Calculated properties

Ti5O2(001) (space group C2/c, No. 15), 5.4 Å thick film / DFT (LDA) (remark: doubtful: it includes the strain energy of another functional's geometry) / surface energy 2.22 J/m²
Cu3Au-type Ir3Ta / DFT-PBEsol / density of states within about 0.4 eV of the Fermi level 0.398 states/eV per atom / shear modulus (Hill average) 230.2 GPa / Young's modulus (Hill average) 569.0 GPa / elastic constant C11 588.9 GPa / elastic constant C12 244.4 GPa / elastic constant C44 279.4 GPa
Cu2Mg2Ca (space group I4/mmm, No. 139), Co-on-Cu substitution (Co_Cu), 1 of 10 replaced / DFT (r2SCAN) / lattice constant a 4.189 Å / lattice constant c 11.53 Å / mean distance from the doped site to its nearest neighbour 2.296 Å / change in volume per atom -1.024 %
IrRuSrSi2 (space group I-4m2, No. 119), Pt-on-Ru substitution (Pt_Ru), 1 of 5 replaced / DFT-PBEsol / density of states within about 0.4 eV of the Fermi level 0.362 states/eV per atom
SnNi5(100) (space group Cmmm, No. 65), 3.7 Å thick film / DFT (r2SCAN) (remark: doubtful) / magnetic moment 0.47 μB per atom
Cr3HfGe2 (space group P6_3/mmc, No. 194), neutral C in an interstitial position (C_i), 36-atom supercell, elemental reference states / DFT-PBEsol (remark: doubtful) / formation energy 0.68 eV
Ti5Se4 (space group I4/m) / OFR2 / density of states within about 0.4 eV of the Fermi level 0.782 states/eV per atom
MnSc3C3(001) (space group Cmcm, No. 63), 11.7 Å thick film / DFT (r2SCAN) / surface energy 1.47 J/m²
Pd3Se2(0001) (space group R32, No. 155), 5.2 Å thick film / hybrid DFT (HSE06) (remark: doubtful: it includes the strain energy of another functional's geometry) / surface energy 1.03 J/m²
In4CdAs4Se (space group R3m, No. 160) / DFT (r2SCAN) / theoretical gap between filled and empty levels 0.102 eV
D03 WTa3(110) (space group Fm-3m, No. 225), 4.6 Å thick film / hybrid DFT (HSE06) (remark: doubtful: it includes the strain energy of another functional's geometry) / surface energy 2.89 J/m²
Mo2WVSi8 (space group Cmm2, No. 35) / DFT (r2SCAN) / formation energy -0.41 eV per atom
TlMgCsCl6 (space group P312, No. 149), S-on-Cl substitution (S_Cl), 1 of 18 replaced / MACE-MPA-0+D3(BJ) (machine-learned potential) / substitution energy 2.24 eV
Pt2Si (space group P31m, No. 157) / MN15-L / density of states within about 0.4 eV of the Fermi level 0.188 states/eV per atom
Cs2Ge3Te5(010) (space group C2/m, No. 12), 4.3 Å thick film / AM05 (remark: doubtful: it includes the strain energy of another functional's geometry) / surface energy 0.16 J/m²
HfZrGa2 (space group I41md) / MACE-MPA-0 (machine-learned potential) / bulk modulus 107 GPa